DFT results

amorphous Si3N4 with 4.3 NH2 and 4.3 NH per nm², methoxytrimethylsilane adsorbed, 1.16 nm² cell
functional: r2SCAN+rVV10
remark: one patch of a glass that a learned potential made; the slab has a lower form
minimum O(molecule)–H(surface) distance: 1.98 Å
q_Bader of the adsorbed molecule: -0.01 e

amorphous SiO₂ with a methylated surface, used as a model of SiOCH, having 2.8 Si-CH₃ and 1.4 OH per square nanometer, tricarbonyl(trimethylenemethane)ruthenium adsorbed, cell footprint 1.45 nm²
functional: r2SCAN+rVV10
remark: one patch of a glass that a learned potential made; the slab may have a lower form
minimum O(molecule)–H(surface) distance: 2.10 Å
q_Bader of the adsorbed molecule: 0.00 e